- C12H24MnN10O10 (P-1, triclinic): hybrid DFT (HSE06) computed least direct gap 3.86 eV
- C33H33Fe3MoO3P3 (R3, rhombohedral): hybrid DFT (HSE06) computed least direct gap 4.42 eV, computed band gap with spin-orbit coupling 4.38 eV
- K2Na3TlO4 (Pnnm, orthorhombic): DFT (r2SCAN) computed least direct gap 1.83 eV, computed band gap with spin-orbit coupling 1.83 eV
- CsKMgH4 (Cmcm, orthorhombic): hybrid DFT (HSE06) computed least direct gap 4.19 eV, computed band gap with spin-orbit coupling 3.96 eV
- Yb(NO3)3 (P21/c, monoclinic): r2SCAN+rVV10 computed least direct gap 0.70 eV, computed band gap with spin-orbit coupling 0.64 eV
- Rb3FeCl5 (I422): r2SCAN+U+rVV10 computed least direct gap 2.97 eV
- InSb3S6 (Cmc21): hybrid DFT (HSE06) computed least direct gap 2.03 eV, computed band gap with spin-orbit coupling 1.91 eV, computed least direct gap with spin-orbit coupling 1.98 eV
- HoWO4Br (P-1): hybrid DFT (HSE06) (remark: 4f levels left out) computed least direct gap 3.95 eV, computed band gap with spin-orbit coupling 3.63 eV, computed least direct gap with spin-orbit coupling 3.87 eV
- NaSbCl2F4 (P42/m, tetragonal): hybrid DFT (HSE06) computed least direct gap 5.27 eV, computed band gap with spin-orbit coupling 5.08 eV, computed least direct gap with spin-orbit coupling 5.26 eV
- Na2CrSnBr6 (P1, triclinic): hybrid DFT (HSE06) computed least direct gap 2.29 eV, computed band gap with spin-orbit coupling 2.28 eV
- barium pyrovanadate (P-1, triclinic): GW (G0W0 from r2SCAN) computed least direct gap 5.14 eV, quasiparticle weight at valence top 0.74, quasiparticle weight at conduction bottom 0.73, computed band gap with spin-orbit coupling 5.11 eV, computed least direct gap with spin-orbit coupling 5.14 eV
- CuInV4S8 (I-4m2): hybrid DFT (HSE06) computed least direct gap 1.62 eV